DFT results

## Mo₂Ga (space group I4/mmm, #139)
HISS results
calculated band gap: 0.0 eV

## hexagonal tungsten carbide, (112̄0) biaxial strain, ε = -3%
LDA (VWN) results
calculated band gap: 0.0 eV
measured: unstrained WC (P-6m2): band gap = 0 eV (a metal, no gap)

## Th₃Se₃H₃IBr₂ (space group Cm, #8)
r2SCAN+D3(BJ) results
lattice constant a: 7.029 Å
lattice constant b: 12.17 Å
lattice constant c: 7.409 Å
density: 6.746 g/cm³
mean distance to the nearest neighbour: 2.659 Å
β of the conventional cell: 108.3 °

## RbCrF₆ (space group R3̄, #148)
HSEsol results
net magnetic moment: 0.1 μB/atom

## Zn₃STe₂ (space group C222, #21)
DFT-HSE06 results
calculated smallest direct gap: 1.230 eV

## Cd₂Hg₂S₃Se (space group Pmm2, #25)
DFT-r2SCAN results
volume: 27 Å³/atom

## LiAgCu (space group P3m1, #156), in the PdAgCu lattice
DFT-PBEsol results
resistivity times mean free path, ρλ (in the basal plane): 7.452 10⁻¹⁶ Ω m²
resistivity times mean free path, ρλ (along c): 16.29 10⁻¹⁶ Ω m²

## YFeAl₂ (space group Cmcm, #63)
optB86b-vdW results
density of states within about 0.2 eV of the Fermi level: 1.058 states/eV per atom
spin polarisation near the Fermi level: -33.71 %
largest spin moment on one atom: 1.547 μB

## Al5As4Sb (space group I-4m2)
DFT-PBEsol results
remark: without LO-TO splitting
highest zone-center phonon frequency: 374 cm-1

## thortveitite (scandium disilicate), uniaxial [001] strain of -0.5%
optB86b-vdW results
energy relative to the unstrained cell: 0.173 meV/atom
uniaxial stress, positive in tension: -0.823 GPa

## trigonal silver fulminate (AgNCO) (space group R-3), at 8 GPa
DFT-PBEsol results
remark: without LO-TO splitting
highest zone-center phonon frequency: 2193 cm-1

## InGa2Al3Sb6 (space group P3m1), +2% biaxial strain in the (11-20) plane, other dimensions held
DFT-PBEsol results
energy relative to the unstrained cell: 8.064 meV/atom
mean in-plane stress, positive in tension: 2.124 GPa

## Al₂GeSe (space group I4̄2d, #122)
DFT-PBEsol results
mean electron effective mass: 0.33 m_e

## CaAsN (space group P2₁/m, #11)
DFT-r2SCAN results
bulk modulus: 67 GPa

## HfV2S4Se2 (space group P-3m1)
rVV10 results
bulk modulus: 40 GPa

## Y2MnFe3Al4C2 (space group Fmmm)
DFT-PBEsol results
density of states within about 0.4 eV of the Fermi level: 0.630 states/eV per atom

## 10H-silicon carbide (space group P3m1, #156), +1% axial strain along [0001] at fixed cross-section
DFT-r2SCAN results
mean distance to the nearest neighbour: 1.888 Å
shortest distance from Si to its first shell of neighbours: 1.887 Å
longest distance from Si to its first shell of neighbours: 1.909 Å

## Zr₂TiPd₃Zn₆ (space group Imm2, #44)
DFT-r2SCAN results
formation energy: -0.5 eV/atom

## Ge₂Sn (space group I4₁/amd, #141)
DFT-PBEsol results
density of states within about 0.2 eV of the Fermi level: 0.083 states/eV per atom

## Mg₃Pd₄Zn₂ (space group P3̄m1, #164)
DFT-r2SCAN results
formation energy: -0.6 eV/atom

## Zr₄CN₃ (space group R3̄m, #166), at 3 GPa
PET-MAD-S 1.6 (machine-learned potential) results
lowest optical phonon at the zone centre (negative if imaginary): 118.4 cm⁻¹

## Ti₃WAl₂ (space group P4/mmm, #123)
vdW-DF3-opt2 results
density of states within about 0.2 eV of the Fermi level: 0.671 states/eV per atom

## Zr₅Co (space group P4/mmm, #123), shear strain of +4.5% between the [100] and [001] directions
DFT-PBEsol results
remark: without LO-TO splitting
highest zone-center phonon frequency: 208 cm-1

## MgPt₂Zn₂Ga₂ (space group R3̄m, #166)
DFT-PBEsol results
density of states within about 0.2 eV of the Fermi level: 0.233 states/eV per atom
shear modulus (Hill average): 39.50 GPa
Young's modulus (Hill average): 107.3 GPa
elastic constant C11: 227.0 GPa
elastic constant C12: 144.1 GPa
elastic constant C13: 53.84 GPa